Calculated properties

(0001)-oriented wurtzite Al0.75Sc0.25N between short-circuited tantalum-terminated TaC(111) electrodes (monodomain film with 8 cation planes and abrupt contacts, minority cation ordered in zigzag chains, mismatch taken up by straining the rocksalt TaC, contact at the head end of P) was studied in r2SCAN+rVV10 (remark: not checked against measurements), where its areal density of contacts from the film's Sc to the electrode's Ta equals 8.4 per nm², its shortest length of contacts from the film's Sc to the electrode's Ta equals 3.12 Å and its mean length of contacts from the film's Sc to the electrode's Ta equals 3.12 Å.